Calculated properties

TlGaSTe [Pm] | PET-OMat-S (machine-learned potential) (remark: doubtful: it relaxed to a cell whose proportions differ from the given one's by over 8%) | mean atomic volume 30.6 Å^3/atom